Calculated properties

transition-state theory on optB88-vdW//r2SCAN+rVV10 gives the reaction [C4H9O3P]H* + Ru(EtCp)(dmpd) → [C4H9O3P]Ru(EtCp)* + Hdmpd (Ru(EtCp)(dmpd) = (2,4-dimethylpentadienyl)(ethylcyclopentadienyl)ruthenium) at a full inhibitor layer of butylphosphonic acid (bound by BuPO3H2 + OH* → PC4H10O3* + H2O; 3.4 per nm²) on OH-terminated amorphous SiO2 (4.1 OH nm⁻²) (A = 1.45 nm², P = 10 Pa) (remark: not checked against measurements; a higher saddle may lie on the way; an unconfirmed saddle; one patch of a glass that a learned potential made; the slab has a lower form; with estimated vibrations) a Arrhenius activation energy of the reaction from the adsorbed state (250 °C) of 1.51 eV, a log10 of the rate constant of the reaction from the adsorbed state in s⁻¹ (250 °C) of -0.4, a log10 of the reverse rate constant in s⁻¹ (250 °C) of 0.8 and a log10 of the forward rate per site in s⁻¹, ignoring the reverse reaction (250 °C) of -5.9.